At the r²SCAN+rVV10 shifted to the HSE06 gap level, AgS<sub>2</sub>Cl [C2/m] shows a refractive index in the long-wavelength limit of 3.36, an electronic dielectric constant of 11.3, a refractive index n (λ = 589 nm) of 3.56, a zero-frequency electronic birefringence Δn(0) of 0.677, a birefringence value (Δn) at λ = 589 nm of 0.603 and a direct-transition absorption onset at α = 1 × 10⁴ cm⁻¹ of 1.10 eV.
According to r²SCAN+rVV10, Na4UTe5 [I4/m] has a magnitude of the U spin magnetic moment with spin-orbit coupling of 1.56 μB.